DFT results

Q: What does transition-state theory on rev-vdW-DF2//r2SCAN+rVV10 give for MoOCl4 adsorbed on a full inhibitor layer of ethanol (bound by EtOH + OH* → C2H5O* + H2O; 3.4 per nm²) on amorphous SiO2 with 4.1 OH per nm² (1.45 nm² cell, gas at 10 Pa) (remark: not checked against measurements; one patch of a glass that a learned potential made; the slab has a lower form; with estimated vibrations)?
A: The log10 of the equilibrium fractional coverage by the intact molecule, ignoring reactions (400 °C) is -9.2.